Simulation summary

According to rev-vdW-DF2, CsK2TlF4 in Cm (remark: doubtful: it includes the strain energy of another functional's geometry) has an enthalpy of mixing ΔH_mix from the R3m end members Cs3TlF4 and K3TlF4 of 38.70 meV atom⁻¹.